{"formula": "Mg3CdO4", "sg": "P2/m", "case": "on the lattice of Mg3ZnO4", "xc": "DFT-PBE", "⟨d_NN⟩ [Å]": 2.097, "⟨d⟩ from the Cd site to its 6 NNs [Å]": 2.217}
{"formula": "Ge2As2O5", "sg": "P-3m1, No. 164", "case": "keeping the Ge2Sb2O5 lattice", "xc": "rev-vdW-DF2", "⟨d_NN⟩ [Å]": 2.257, "⟨d⟩ from the As site to its 3 NNs [Å]": 2.122}